Formula & Space group & System & Theory & Remark & Maximum zone-center phonon frequency (no LO-TO splitting) [cm^-1] \\
\hline
tetragonal Ni$_{5}$Pt$_{3}$ & I$\bar{4}$m2 & - & MACE-MPA-0 (machine-learned potential) & without LO-TO splitting & 231 \\
orthorhombic HgV$_{2}$O$_{6}$ & Amm2 & - & DFT (PBEsol) & without LO-TO splitting & 1054 \\
PbSb2O6-type NiSb$_{2}$O$_{6}$ & - & - & PET-OMat-S (machine-learned potential) & without LO-TO splitting & 627 \\
tetragonal Hf$_{8}$Zn & I4/mmm & - & PET-OMat-S (machine-learned potential) & without LO-TO splitting & 139 \\
hexagonal InLiO$_{2}$ & P6$_{3}$/mmc & - & DFT (PBEsol) & without LO-TO splitting & 904 \\
cubic In$_{4}$SnS$_{4}$ & Pa$\bar{3}$ & at the lattice parameters of In$_{4}$SnSe$_{4}$ & DFT (PBEsol) & without LO-TO splitting & 304 \\
tetragonal PdHgIn$_{4}$ & P4/mmm & - & DFT (PBEsol) & without LO-TO splitting & 161 \\
cubic Ca$_{2}$ScNbO$_{6}$ & Fm$\bar{3}$m & - & DFT (PBEsol) & without LO-TO splitting & 892 \\
rhombohedral Mg$_{3}$Cu$_{2}$In$_{2}$ & R$\bar{3}$m & - & MACE-MPA-0 (machine-learned potential) & without LO-TO splitting & 259 \\
VCuCd2 & P4/mmm & - & PET-OMat-S (machine-learned potential) & not the ground state; without LO-TO splitting & 216 \\
tetragonal Zn$_{2}$SeO & P$\bar{4}$m2 & - & PBEsol+U+D4 & without LO-TO splitting & 465 \\
tetragonal MgTiPt$_{6}$ & P4/mmm & - & PET-OMat-S (machine-learned potential) & without LO-TO splitting & 278 \\
trigonal SrRh$_{2}$S$_{6}$ & P$\bar{3}$1m & - & DFT (r2SCAN) & without LO-TO splitting & 321 \\
W4Ni & I4/m & - & EAM (force field) & without LO-TO splitting & 232 \\
rhombohedral Sn$_{3}$Si$_{3}$C$_{8}$ & R3m & - & MACE-MPA-0 (machine-learned potential) & without LO-TO splitting & 921 \\
tetragonal NbCr$_{4}$Al$_{3}$ & P4/mmm & - & DFT (r2SCAN) & without LO-TO splitting & 321 \\
Ca2Li5Al2 & P4/mmm & - & DFT (LDA) & without LO-TO splitting & 440 \\
monoclinic C$_{7}$H$_{11}$NO$_{4}$ & P2$_{1}$ & P = 4 GPa & r2SCAN+D3(BJ) & without LO-TO splitting & 3597 \\
tetragonal Ge$_{4}$SSe$_{2}$Te & I$\bar{4}$2m & - & PET-OMat-S (machine-learned potential) & doubtful: it relaxed to a cell whose proportions differ from the given one's by over 8%; without LO-TO splitting & 175 \\
cubic CaLaSn$_{4}$ & F$\bar{4}$3m & - & DFT (PBEsol) & without LO-TO splitting & 162 \\
tetragonal Ag$_{4}$Cu$_{3}$Al & I4/mmm & - & PET-OMAD-S (machine-learned potential) & without LO-TO splitting & 259 \\
cubic CsKNaYCl$_{6}$ & F$\bar{4}$3m & - & PET-OMAD-S (machine-learned potential) & without LO-TO splitting & 288 \\
K4HClBr2 & P2/m & - & DFT (PBEsol) & without LO-TO splitting & 467 \\
Hg7O3Cl2 & Pbcm & +2% biaxial strain in the (001) plane & CHGNet 0.3.0 (machine-learned potential) & without LO-TO splitting & 435 \\
Ba2SnOS3 & Immm & - & SevenNet-0+D3(BJ) (machine-learned potential) & without LO-TO splitting & 392 \\
Ba3SiCl2 & Immm & - & PET-MAD-S 1.6 (machine-learned potential) & without LO-TO splitting & 209 \\
monoclinic GaAl$_{4}$BP$_{6}$ & Cm & - & MACE-MPA-0 (machine-learned potential) & without LO-TO splitting & 486 \\
tetragonal Nb$_{8}$Rh & I4/mmm & - & MACE-MPA-0 (machine-learned potential) & without LO-TO splitting & 221 \\
Nb5Cr2 & R-3m & - & PET-OMat-S (machine-learned potential) & without LO-TO splitting & 235 \\
orthorhombic PbZn$_{2}$O$_{3}$ & Immm & - & SevenNet-l3i5 (machine-learned potential) & without LO-TO splitting & 486 \\
rhombohedral CoAgCu$_{5}$ & R3m & - & SevenNet-0 (machine-learned potential) & without LO-TO splitting & 242 \\
rhombohedral CdHgSeTe & R3m & - & DFT (r2SCAN) & without LO-TO splitting & 172 \\